{"compound": "bare ruthenium(0001)", "system": "bis(ethylcyclopentadienyl)ruthenium adsorbed on a full inhibitor layer of trichloro(propyl)silane (bound by Si(nPr)Cl3 → SiC3H7Cl* + 2 Cl*; 1.3 per nm²), less one molecule per cell,, 1.57 nm² slab cell, gas phase at 10 Pa", "method": "transition-state theory on rev-vdW-DF2//r2SCAN+rVV10", "remark": "not checked against measurements; with estimated vibrations", "log10 of the equilibrium fractional coverage by the intact molecule at 250 °C, ignoring reactions": 0.0}
{"compound": "reaction GeOCl(g) + e⁻ → GeO⁺(g) + Cl(g) + 2e⁻", "method": "B2GP-PLYP-D3(BJ)//ωB97X-D3(BJ)", "remark": "not checked against measurements", "thermochemical onset at 0 K [eV]": 12.10}
{"compound": "Si(100) 2×1 with both atoms of every dimer bearing one H", "system": "etch step (*Si)2(*SiH)GeF + HF(g) → (*Si)(*SiH)GeF2 + *SiH (HF breaking the Ge-Si back bond; Ge in place of the reacting Si atom), 1.18 nm² supercell", "method": "HSE06-D3(BJ)//r2SCAN+rVV10", "remark": "not checked against measurements", "adsorption energy before reaction (negative if bound) [eV]": -0.48, "reaction energy from the separated reactants to the product [eV]": 0.17}
{"compound": "Q³ α-cristobalite SiO2(101) surface (4.9 SiOH nm⁻²)", "system": "band of the O-H stretch of OH bonded to Si (4 modes per cell), 1.6 nm² surface cell", "method": "HSE06-D3(BJ)", "average length of the stretching bonds [Å]": 0.960}
{"compound": "iridium (Ir)", "space_group": "No. 225", "system": "freestanding 0.68 nm thick membrane with (110) surface orientation, made, thickness of 5 atomic planes", "method": "RPBE on rescaled r2SCAN geometries", "remark": "functionals differ widely on its moments", "g(EF), electronic density of states per atom at the Fermi level [states/(eV atom)]": 1.80}
{"compound": "amorphous In-Ga-Zn oxide (In:Ga:Zn = 1:3:2)", "system": "Zn atom (bonded to 5 O at 2.00 to 2.31 Å), defect-free, quenched sample 1", "method": "r2SCAN with semicore states", "remark": "such values missed their lab check; a learned potential made the glass; the sign means little, as η is near 1", "⁶⁷Zn quadrupolar coupling constant C_Q [MHz]": -20.1}
{"compound": "pair of neutral Cu and Br atoms in vacuum", "system": "ΔE = E_pair − ΣE_atom, lowest electronic state identified", "method": "scalar-relativistic MP2", "remark": "not checked against measurements", "interaction energy ΔE_int at 1.3 Å [eV]": 21.39, "interaction energy ΔE_int at 1.4 Å [eV]": 11.79, "interaction energy ΔE_int at 1.5 Å [eV]": 5.610, "interaction energy ΔE_int at 1.6 Å [eV]": 1.673, "interaction energy ΔE_int at 1.8 Å [eV]": -2.241, "interaction energy ΔE_int at 2 Å [eV]": -3.462}
{"compound": "the aqueous cleavage of the Si-C bond of Si(CH3)2(OH)-CH3 (a cluster model of a low-k organosilicate) by F⁻", "system": "3 further explicit waters, etchant at 1 mol/L, direct path with no adduct", "method": "LC-ωPBE-D3(BJ)/SMD//B3LYP-D4", "remark": "this method missed its lab check", "Gibbs energy of activation at 25 °C taken as the largest increase from the reactants or any preceding minimum [kJ mol⁻¹]": 186.8, "lg(k/s⁻¹) per bond from Eyring theory at 25 °C and c(etchant) = 1 mol/L": -19.9}
{"compound": "wurtzite zinc monoxide", "system": "complex formed by Zn-site Si and a vacancy on the Zn sublattice, charge +1, spin 1/2, about C1 symmetry, nucleus: Zn with 4 O at 1.94 to 2.00 Å, 2.0 Å from the atom with the most spin, the lower in isotropic coupling's size of 2 such", "method": "DD-PBE0 on HSE06 geometries", "remark": "the isotropic part lacks core polarization", "a_iso(⁶⁷Zn) [MHz]": -17.7, "⁶⁷Zn dipolar hyperfine coupling T (A∥ = a_iso + 2T) [MHz]": -1.71}
{"compound": "gaseous Mo(PhEt)(CO)", "system": "name: carbonyl(ethylbenzene)molybdenum", "method": "binary-encounter-Bethe (BEB) theory on Hartree-Fock orbitals with an ωB97M-V threshold", "remark": "not checked against measurements; Hartree-Fock's electronic state may differ from DFT's", "Maxwell-averaged electron ionisation rate coefficient ⟨σv⟩ at Te = 2 eV [m³/s]": 2.6e-15, "Maxwell-averaged electron ionisation rate coefficient ⟨σv⟩ at Te = 3 eV [m³/s]": 1.2e-14, "Maxwell-averaged electron ionisation rate coefficient ⟨σv⟩ at Te = 5 eV [m³/s]": 5.4e-14, "Maxwell-averaged electron ionisation rate coefficient ⟨σv⟩ at Te = 10 eV [m³/s]": 2.2e-13}
{"compound": "antipolar orthorhombic (Pbca) ZrO2 with Mg on 3.12% of the cation sites and compensating vacancies on 1.56% of the O sites", "system": "clamped to the polar phase's (111) plane at -3% biaxial strain, in its own lowest orientation, one quasi-random Zr31MgO63 cell", "method": "DFT (PBEsol)", "remark": "not checked against measurements", "min(apc, bpc, cpc) [Å]": 4.980, "median of the three pseudocubic lattice parameters [Å]": 5.036, "maximum pseudocubic lattice parameter [Å]": 5.184}
{"compound": "aqueous [Al(C6H4O2)(H2O)4]⁺", "system": "octahedral, singlet, ligand bound by 2 phenolic O; ligand, in any protonation state: catecholate", "method": "ωB97M-V/SMD//B3LYP-D4 with 12 explicit outer waters", "combined IAO charge of all outer-sphere H2O molecules [e]": 0.41}
{"compound": "YAl2Si2", "space_group": "No. 164", "system": "structure optimized with r2SCAN", "method": "HSE06 + Boltzmann transport with a constant relaxation time", "remark": "the same calculation in r2SCAN missed its lab check on Hall coefficients for a constant mean free path; so anisotropic that a polycrystal's value can lie far from the mean", "initial slope dρ_H/dB of the ordinary Hall resistivity for B ∥ a at 295 K (negative if electron-like) [×10⁻¹⁰ m³/C]": -2.20, "low-field ordinary Hall coeff. (295 K, B ∥ c, n-type negative) [×10⁻¹⁰ m³/C]": -2.24, "ordinary Hall coefficient R0 in the weak-field limit at 295 K, averaged over directions (negative for electron-like carriers) [×10⁻¹⁰ m³/C]": -2.21}
{"compound": "Cu at the Ir(111)/TiN(111) coincidence interface with N-terminated TiN", "system": "Γ = 1/1.02 atoms/nm², 16:13 interface supercell, twisted by 13.9°, TiN lattice strained 0.8% and 0.8%", "method": "RPBE", "remark": "not checked against measurements; an idealized interface, with no sites tried inside the TiN", "ΔE_seg for the most stable segregation site, bulk Ir substitutional reference (negative = attractive) [eV]": -0.75}
{"compound": "Li2AuBi", "space_group": "No. 216", "system": "structure optimized with r2SCAN", "method": "hybrid DFT (HSE06)", "remark": "the lattice has imaginary phonons at 295 K in one or more functionals", "ballistic conductance per unit area across the (001) plane [×10¹⁵ S/m²]": 0.179, "ballistic conductance per unit area across the (110) plane [×10¹⁵ S/m²]": 0.166, "ballistic conductance per unit area across the (111) plane [×10¹⁵ S/m²]": 0.164}
{"compound": "a-In–Ga–Zn–O with cation ratio In:Ga:Zn = 3:1:2", "system": "O atom (bonded to 1 In and 2 Zn at 1.89 to 2.04 Å), defect-free, melt-quenched sample 1", "method": "HSE06 on r2SCAN geometries", "remark": "such values missed their lab check; a learned potential made the glass", "¹⁷O quadrupolar coupling constant C_Q [MHz]": 4.39}
{"compound": "surface reaction BH_ad → B_ad + H_ad on Mo(110) in the presence of 8.0 preadsorbed O per nm²", "system": "supercell area of 1.12 nm²", "method": "RPBE//rev-vdW-DF2", "remark": "the barrier may be too high, as the path starts above the reactants' lowest state", "Ea from the adsorbed reactant [eV]": 0.63, "reverse barrier referenced to the products adsorbed separately [eV]": 0.41, "change in apparent activation energy relative to the clean surface, both measured from the gas phase [eV]": 0.72}
{"compound": "wurtzite AlN with Mg on 25% of the cation sites and Ti on 25% of the cation sites", "system": "stress-free, one quasi-random Al24Mg12Ti12N48 cell, uniform polarization reversal through the layered hexagonal structure", "method": "DFT (r2SCAN)", "remark": "the same calculation in r2SCAN+rVV10 missed its lab check; probably an upper bound; real films switch at far lower fields", "intrinsic coercive field from the maximum slope of the switching path, forward [MV/cm]": 10.3, "intrinsic coercive field for backward switching, from the steepest slope of the energy path [MV/cm]": 8.4}
{"compound": "the aqueous reaction HF + Si(OH)3(OSiH3) → H2O + SiF(OH)2(OSiH3)", "system": "undissociated molecules at 1 mol/L in pure water, no explicit solvent", "method": "ωB97M-V/SMD//B3LYP-D4", "remark": "checked against only a few measurements; the continuum hydrates HF too weakly", "Gibbs free energy of reaction at 25 °C [kJ mol⁻¹]": -33.0, "Eel(products) − Eel(reactants) [kJ mol⁻¹]": -41.0}
{"compound": "interstitial N at the Σ3 (112)[1-10] symmetric tilt grain boundary in L12 Al3Sc", "system": "solute coverage 0.61 atoms/nm²", "method": "DFT (PBEsol)", "remark": "not checked against measurements", "segregation energy at the most favorable site relative to the corresponding bulk Al3Sc site, negative if segregating [eV]": -0.88}
{"compound": "amorphous InGaZnO4", "system": "Zn atom (bonded to 4 O at 1.92 to 2.13 Å), defect-free, quenched sample 8", "method": "DFT (r2SCAN)", "remark": "such values missed their lab check; a learned potential made the glass", "⁶⁷Zn quadrupolar coupling constant C_Q [MHz]": 30.4, "asymmetry parameter η of the electric field gradient tensor": 0.54}
{"compound": "Ni(acac) adsorbed on Al/Ni-terminated NiAl(110)", "system": "acac: acetylacetonate", "method": "rev-vdW-DF2", "net adsorbate charge (Bader partitioning of the electron density) [e]": -0.88, "Δφ on adsorption at 0.94 nm² per adsorbate [eV]": -1.18, "ω_max of the adsorbate (harmonic) [1/cm]": 3109}
{"compound": "Pca2₁ HfO2 with 6.25% Pb on cation sites, compensated by vacancies on 3.12% of O sites", "system": "cell and ions relaxed to zero stress, single Hf30Pb2O62 SQS cell, single-domain state, 1 along the long axis, 3 along P measured from the fluorite phase", "method": "r2SCAN+rVV10", "frozen-ion piezoelectric constant e33 [C m⁻²]": 0.62, "internal-strain contribution to the piezoelectric constant e33 [C m⁻²]": -1.91, "frozen-ion elastic constant C33 [GPa]": 425}
{"compound": "CH2CH(ads) → CH2(ads) + CH(ads) on ε-TaN(10-11) (N termination)", "method": "r2SCAN+rVV10//rev-vdW-DF2", "remark": "not checked against measurements", "reaction energy E_rxn, non-interacting separate adsorbates [eV]": -0.57}
{"compound": "a-In–Ga–Zn–O with cation ratio In:Ga:Zn = 10:1:1", "system": "In atom (bonded to 4 O; 2.97 Å from the defect) at interstitial H (charge -1; as a hydroxyl; nearest metals Zn at 2.5 Å, In at 2.6 Å, In at 2.6 Å, In at 3.0 Å and In at 3.3 Å)", "method": "HSE06 on r2SCAN geometries", "remark": "such values missed their lab check, which had only other elements; a learned potential made the glass; it may ionize in a larger cell; metals trap two of the electrons, and in HSE06 such forms are almost never as stable as charge +1", "¹¹⁵In C_Q [MHz]": -278}
{"compound": "gaseous iPrCpH⁺", "system": "doublet, cation of: 1-isopropylcyclopentadiene", "method": "ωB97X-D3(BJ)", "lowest Hirshfeld spin population among the CH3 groups": 0.01, "highest integrated spin density on one CH3 moiety (Hirshfeld partitioning)": 0.04, "lowest Hirshfeld spin population among the CH groups": 0.03, "highest integrated spin density on one CH moiety (Hirshfeld partitioning)": 0.39, "Hirshfeld spin density on the carbon bearing no hydrogen atoms": 0.28, "Hirshfeld spin density on the CH2 group": 0.04}
{"compound": "a-In–Ga–Zn–O with cation ratio In:Ga:Zn = 1:3:6", "system": "Zn atom (bonded to 4 O; 3.96 Å from the defect) at an O vacancy (charge 0; the missing O was bonded to 1 Ga and 2 Zn; nearest metals Ga at 1.5 Å, Zn at 1.6 Å, Zn at 2.6 Å, Ga at 2.9 Å and Zn at 3.7 Å)", "method": "HSE06 on r2SCAN geometries", "remark": "such values missed their lab check; a learned potential made the glass; includes a lasting rearrangement of the glass", "⁶⁷Zn quadrupolar coupling constant C_Q [MHz]": -13.5}
{"compound": "F-containing a-Al2O3 after O → 2 F exchange at 0.9 O/nm² (rearranged structure)", "system": "1.11 nm² supercell", "method": "r2SCAN+rVV10", "remark": "one patch of a glass that a learned potential made", "mean net Bader charge on added F coordinated to 2 Al and lying more than 0.6 Å below at least one of them [e]": -0.91, "average F-Al bond length for added F bonded to 2 Al (at least one of them more than 0.6 Å above the F) [Å]": 1.804}
{"compound": "gaseous CClBrI⁺", "system": "cation of: bromochloroiodomethyl radical", "method": "ωB97M-V//ωB97X-D3(BJ)", "spin multiplicity of the ground state": 1}
{"compound": "atomic O adsorbed on β-Si3N4(0001) with 6.0 Cl and 6.0 NH per nm²", "system": "coverage 0.67 per nm²", "method": "HSE06-D3//r2SCAN+rVV10", "remark": "not checked against measurements; at best metastable, as a reacted form is lower in r2SCAN+rVV10; a bond of the surface opens", "adsorption energy (negative if bound) [eV]": -2.07, "E(adsorbate/surface) − E(surface) − ½E(O2) [eV]": 0.64}
{"compound": "Mo in place of one Si atom in the top plane of the Si-terminated MnP-type RhSi(011) surface", "system": "axes b < a < c", "method": "RPBE on rescaled rev-vdW-DF2 geometries", "remark": "the same calculation in rev-vdW-DF2 missed its lab check on pure metals; magnetic, but relaxed without spin; reference state: a whole plane shifted sideways, so it may depend on the slab's size", "impurity segregation energy, E(this site) − E(same site type 4.2 Å deep) [eV]": -0.02}
{"compound": "single-atom O adsorbate on the mixed Ni+Si termination of NiSi(111)", "method": "rev-vdW-DF2", "shortest O–Si bond length between adsorbate and surface [Å]": 1.70}